At the r2SCAN level, the (010) surface of NdRhIn$_{2}$ (#63) shows a work function Φ of 3.20 eV.
According to r2SCAN, the (11$\bar{2}$) surface of V$_{8}$MoTc$_{2}$ (#12) has a work function Φ of 3.94 eV.
At the PBEsol level, the (11-20) surface of Zr2NiAl3 (R-3m) (no spin) shows a work function Φ of 4.19 eV.
According to r2SCAN, the (11$\bar{2}$4) surface of SrPd$_{2}$In (#194) has a work function Φ of 3.44 eV.
At the r2SCAN level, the (110) surface of Al$_{2}$IrO$_{6}$ (#136) shows a work function Φ of 6.92 eV.
At the r2SCAN level, the (10$\bar{1}$1) surface of SrPt$_{2}$B (#180) shows a work function Φ of 2.52 eV.
According to r2SCAN, the (210) surface of La2InGe2 (P4/mbm) has a work function Φ of 3.61 eV.
At the r2SCAN level, the (221) surface of TaTc (#221) shows a work function Φ of 4.06 eV.
At the r2SCAN level, the (0001) surface of MnPtAl (#194) shows a work function Φ of 3.79 eV.
According to r2SCAN, ErCo₂B₂(103) (I4/mmm) (spin-unpolarized) has a work function Φ of 3.97 eV.
At the r2SCAN level, the (023) surface of Hf$_{4}$GaN$_{2}$ (#63) shows a work function Φ of 3.55 eV.
According to r2SCAN, the (015) surface of V3B4 (Immm) has a work function Φ of 4.73 eV.